DFT results

Formula  System  Functional  ²⁷Al quadrupolar coupling constant [MHz]  Local spin population from Voronoi analysis [electrons]
aluminum nitride  hafnium-carbon pair (Hf_Al–C_N), charge +1, spin 1/2, about C3v symmetry, nucleus: Al with 4 N at 1.89 Å, 4.26 Å from the atom with the most spin, mean of 6 alike  PBEsol on HSE06 geometries  1.16  0.003